Compound	Case	Method	Remark	Result
argutite (germania)	Y<sub>Ge</sub> center, defects of charge -1 at 1×10²⁰ cm⁻³, 300 K, single-mode relaxation time approximation, no scattering by free electrons or holes	PBEsol (partly with r2SCAN force constants) + T-matrix and Boltzmann transport	the same calculation in r2SCAN missed its lab check on dopants that give free carriers; the defect's scattering is probably a little low; rough, as an atom is too loosely held to be harmonic	frequency below which phonons carry 50% of the heat 3.6 THz; phonon mean free path at 50% cumulative thermal conductivity 60 nm
single gas-phase pair of neutral Mo and Cd atoms	zero of energy at infinitely separated atoms, lowest electronic state obtained	scalar-relativistic ωB97M-V	not checked against measurements	interaction energy ΔE<sub>int</sub> at 2.4 Å 0.613 eV; interaction energy ΔE<sub>int</sub> at 2.6 Å 0.025 eV; interaction energy ΔE<sub>int</sub> at 2.8 Å -0.201 eV
Pca2_1 Hf<sub>0.5</sub>Zr<sub>0.5</sub>O<sub>2</sub> (011) slab in vacuum (8 cation layers)	c as the polar axis, Hf layers alternating with Zr layers, each surface carrying 3 adsorbed H<sub>2</sub>O per 37 Å²	r2SCAN+rVV10	not checked against measurements	cation Bader charge averaged over cation layer 7 (layer 1 at the positive polar face) 2.67 e; cation Bader charge averaged over cation layer 8 (layer 1 at the positive polar face) 2.68 e
a-InGaZnO<sub>4</sub>	Zn atom (bonded to 5 O; 2.76 Å from the defect) at interstitial H (charge -1; as H on metal; nearest metals Zn at 1.7 Å, In at 1.8 Å, Zn at 2.8 Å, In at 2.8 Å and Ga at 2.9 Å)	HSE06 on r2SCAN geometries	such values missed their lab check; a learned potential made the glass; usually not the lowest form at this charge	⁶⁷Zn NMR quadrupolar coupling parameter C_Q -12.1 MHz
gaseous Al(CH2SiMe3)Cl2	name: dichloro(trimethylsilylmethyl)aluminium	ωB97X-D3(BJ)	-	zero point energy (ZPE) 3.866 eV
single gas-phase pair of neutral Cd and Ta atoms	lowest electronic state obtained, classical binary collision, repulsive part of the potential only, cadmium on tantalum at rest, incident energy in the lab frame	scalar-relativistic r2SCAN	not checked against measurements	nuclear stopping cross-section S<sub>n</sub>(E) at E = 162 eV 405 eV Å²; nuclear stopping cross-section S<sub>n</sub>(E) at E = 486 eV 786 eV Å²; nuclear stopping cross-section S<sub>n</sub>(E) at E = 1621 eV 1530 eV Å²; nuclear stopping cross-section S<sub>n</sub>(E) at E = 4864 eV 2600 eV Å²
Pca2_1 HfO<sub>2</sub> (101) slab in vacuum (8 cation layers)	4 adsorbed H<sub>2</sub>O per face in a 36 Å² cell, negative face given 1 H⁺ taken from the positive face, polar direction c	r2SCAN+rVV10	not checked against measurements	effective coordination number CN_eff for cation plane 1, starting from the surface with positive polarization charge 6.2; effective coordination number CN_eff for cation plane 2, starting from the surface with positive polarization charge 7.2; effective coordination number CN_eff for cation plane 3, starting from the surface with positive polarization charge 6.8; effective coordination number CN_eff for cation plane 4, starting from the surface with positive polarization charge 6.8; effective coordination number CN_eff for cation plane 5, starting from the surface with positive polarization charge 6.8; effective coordination number CN_eff for cation plane 6, starting from the surface with positive polarization charge 6.8
8-formula-unit SrTiO<sub>3</sub> perovskite supercell with 2 La substituted for Sr and 2 Al for Ti	one quasi-random cell, stress-free, space group Amm2	r2SCAN+rVV10	not checked against measurements	average length of the bonds to lanthanum 2.647 Å; min. La bond length 2.503 Å; effective coordination number (ECN) of lanthanum 10.8; maximum displacement of lanthanum atoms from their ideal sites 0.14 Å; average length of the bonds to strontium 2.712 Å; min. Sr bond length 2.563 Å
aqueous SiH<sub>3</sub>-Cl + HF reaction (Si-Cl cleavage)	3 additional explicit water molecules, 1 M etchant, associative mechanism	ωB97M-V/SMD//B3LYP-D4	this method missed its lab check; rough, as its top isn't a saddle	in vacuo electronic energy contribution to the free energy of activation at 25 °C 252.6 kJ/mol; continuum solvation correction ΔΔG_solv to the free-energy barrier at 25 °C -254.9 kJ/mol; ZPE correction to the activation free energy at 25 °C 4.9 kJ/mol; thermal enthalpy contribution to the Gibbs free energy of activation at 25 °C 4.9 kJ/mol; entropy term (-TΔS) of the free energy barrier at 25 °C 28.6 kJ/mol
aqueous cleavage of the Si-H bond of Si(SiH3)3-H (a cluster model of silicon) by two HF	1 M pre-complexed etchant, +3 explicit H2O, direct reaction, no adduct formed	LC-ωPBE-D3(BJ)/SMD//B3LYP-D4	this method missed its lab check	Gibbs free energy of activation ΔG‡ at 25 °C for the greatest climb from the reactants or any previously reached minimum 105.2 kJ/mol; log10 k (Eyring, per bond, k in s⁻¹, 25 °C, 1 M preassociated etchant) -5.6
molybdenum disilicide (MoSi<sub>2</sub>)	step edge parallel to [001] between (110) terraces, C11b structure, unreconstructed, one layer high, from the vicinal (210) surface with terraces 6.8 Å wide	r2SCAN+rVV10 on rescaled PBEsol geometries	such dipoles came out smaller than the few measured ones	step-induced dipole moment μ per edge repeat (μ > 0 lowers the work function) -0.780 D
surface-hydroxylated m-ZrO<sub>2</sub>(-111) (4.5 OH_br/nm²)	surface Zr atom (bonded to 6 O, and to N of the adsorbate; 1.5 Å below the adsorbate-free surface's top heavy atom) beside intact adsorbed pyridine, adsorption density 0.75 nm⁻²	HSE06 ΔSCF on r2SCAN+rVV10 geometries	its lab check passed, but had no case like this; its calibration, in a metal, may not carry over; less sure for a transition metal in a compound	Zr 3d5/2 binding energy (referenced to the vacuum level of the adsorbate-free surface, calibrated to one measured line) 185.90 eV
4H-SiC (space group P6₃mc) with 0.781% of the C atoms replaced by Sn (3.8×10²⁰ cm⁻³)	periodic array of neutral dopants, site beside 4 Si (hexagonal), at the undoped r2SCAN lattice, site symmetry 3m	r²SCAN	not checked against measurements; another form is close in energy, and other methods may prefer it	stress-free strain along c 0.314 %; fractional change in lattice spacing normal to c if the supercell were relaxed 0.296 %; fractional lattice constant change divided by dopant number density 7.98 Å3; calculated shift in band-gap energy when only the dopants' lattice strain is included 0.000 eV
O-deficient, Pb-doped monoclinic ZrO<sub>2</sub> (P21/c), 6.25% of cation sites holding Pb and 3.12% of O sites empty for charge neutrality	relaxed lattice parameters and positions (zero stress), one Zr<sub>30</sub>Pb<sub>2</sub>O<sub>62</sub> SQS, no configurational averaging	r2SCAN+rVV10	-	beta angle of the monoclinic unit cell 98.5 degrees; volume/cation 35.38 Å3
amorphous In-Ga-Zn oxide (In:Ga:Zn = 3:1:2)	O atom (bonded to 2 In, 1 Ga and 1 Zn; 2.76 Å from the defect) at interstitial H (charge -1; as a hydroxyl; nearest metals Zn at 2.5 Å, Ga at 2.9 Å, In at 2.9 Å, Ga at 2.9 Å and In at 3.0 Å)	r²SCAN	not checked against measurements; a learned potential made the glass; it may ionize in a larger cell; metals trap two of the electrons, and in HSE06 such forms are almost never as stable as charge +1; without the cell's charged background, about 0.2 eV higher per unit of positive charge; with the core hole its sign may differ	O 1s XPS binding energy shift (initial-state approximation) referenced to the mean of all O sites in the defect-free film 0.43 eV; ΔE<sub>B</sub>(O 1s, initial state) with respect to the same site in the defect-free cell 0.32 eV
the reaction Ta((CH3)3CN)(N(CH3)2)2(NH2)* + H* → Ta((CH3)3CN)(N(CH3)2)(NH2)* + HN(CH3)2* on N-terminated ε-TaN(10-11)	-	harmonic transition-state theory on RPBE//rev-vdW-DF2	a lower minimum lies just before the saddle	log10(k<sub>f</sub>/s⁻¹) at 200 °C, per site at unit coverages 7.2; log10(k<sub>f</sub>/s⁻¹) at 300 °C, per site at unit coverages 8.6; log10(k<sub>f</sub>/s⁻¹) at 400 °C, per site at unit coverages 9.6